Crystal & Symmetry & Case & Functional & Remark & Result \\
\hline
Ag4SnGe3P4H12I8Br4 & P1 & - & HSE06 with spin-orbit coupling where it matters, averaged at 300 K, over all directions & - & average hole effective mass (HSE06) 0.38 m₀ \\
Cr3B4 & Immm, orthorhombic & (1 5 0) facet & DFT (r2SCAN) & - & surface formation energy 2.6 J m⁻² \\
V3OsBe8 & P3m1, trigonal & (01-11) facet & DFT (r2SCAN) & - & surface formation energy 3.4 J m⁻² \\
GeSb7 & Pm, monoclinic & (2 1 -1) facet & DFT (r2SCAN) & perhaps lowered by a distortion & surface formation energy 0.3 J m⁻² \\
TiCoGe & Pnma, orthorhombic & - & DFT (r2SCAN) & - & bulk modulus 157 GPa \\
Cu2GaBTe4 & I-4, tetragonal & - & r²SCAN+rVV10 & - & bulk modulus 67 GPa \\
HfAl4C4 & P-6m2, hexagonal & neutral missing Al atom, in the aluminum-rich limit & DFT (r2SCAN) & - & formation energy E_f 1.2 eV \\
Ni16CdGe15 & Pm, monoclinic & - & DFT (r2SCAN) & - & bulk modulus 146 GPa \\
MoB2S4 & P3m1, trigonal & (01-11) facet & r²SCAN+rVV10 & may be polar & surface formation energy 1.0 J m⁻² \\
BaThSc2Ge2N & P4/nmm & - & DFT (r2SCAN) & - & density 6.38 g/cc; E_hull (compound itself excluded from the hull) -1 meV/atom; cohesive energy of the solid 5.29 eV per atom; DOS at the Fermi level 0.34 per eV per atom \\
Ta8Ir8Cu3Ga3Sn5 & R3m, rhombohedral & (11-20) facet & DFT (r2SCAN) & - & surface formation energy 2.1 J m⁻² \\
RbZr4Cl5 & P2/c, monoclinic & - & r²SCAN+rVV10 & - & Wulff-shape surface energy Σγ_hkl A_hkl/ΣA_hkl 0.26 J m⁻²; proportion of the equilibrium particle surface occupied by the dominant facet type 76 %; flatness of the Wulff construction 6.05; elongation of the Wulff shape 1.14; formation energy of a 5 nm nanoparticle -1.594 eV per atom \\